Computed values

[r²SCAN] monoclinic barium bismuthate (space group #12), (001) in-plane biaxial strain of +1%: longest distance from O to its first shell of neighbours = 2.313 Å, strain normal to the (001) plane = -0.922 %
[r²SCAN] alpha-PbO2-type germania, (001) in-plane biaxial strain of -1.5%: longest distance from O to its first shell of neighbours = 1.910 Å, strain normal to the (001) plane = 1.062 %
[r²SCAN] SrTiSi2O7 (space group Cmcm), +1.5% uniaxial strain along [001]: longest distance from O to its first shell of neighbours = 1.664 Å, mean transverse strain = -0.348 %
[r²SCAN] orthorhombic magnesium orthogermanate (space group #74), at a pressure of 8 GPa: longest distance from O to its first shell of neighbours = 2.018 Å, change in volume = -4.430 %
[r²SCAN] thortveitite (scandium disilicate) (space group #12), (001) in-plane biaxial strain of -2.4%: longest distance from O to its first shell of neighbours = 1.630 Å, strain normal to the (001) plane = 2.396 %
[HSE06] monoclinic Ba₂SrPbPt₂O₆ (space group #8), (010) in-plane biaxial strain of +0.8%: longest distance from O to its first shell of neighbours = 2.069 Å, strain normal to the (010) plane = -0.341 %
[r²SCAN] monoclinic Ta₆O (space group #12), at a pressure of 15 GPa: longest distance from O to its first shell of neighbours = 2.214 Å, change in volume = -5.674 %
[HSE06] monoclinic K₂Li₂PtO₄ (space group #12), under uniaxial strain of -0.5% in the [001] direction: longest distance from O to its first shell of neighbours = 2.066 Å, mean transverse strain = 0.123 %